Computed values

According to rev-vdW-DF2, the reaction Rh(acac)3* → Rh(CH3C(O)CHC(CH2)O)(acac)2* + H* on Rh(211) precovered with 11.2 B per nm² (1.78 nm² cell, acac: acetylacetonate) (remark: this method missed its lab check on clean surfaces' barriers; the surface itself rearranges) has an activation barrier from the adsorbed reactant of 0.80 eV.